{"compound": "tetragonal PbSiGe6", "space_group": "#82", "method": "r²SCAN", "mean density of states in a window of roughly ±0.4 eV centred on EF [states/eV per atom]": 0.037, "alloy formation enthalpy from the I-42d parent compounds SiGe3 and PbGe3 [meV/atom]": 26.48}
{"compound": "monoclinic strontium calcium tantalum oxide (Sr2CaTaO6)", "space_group": "#14", "method": "r2SCAN+SOC", "mean density of states in a window of roughly ±0.4 eV centred on EF [states/eV per atom]": 0.992}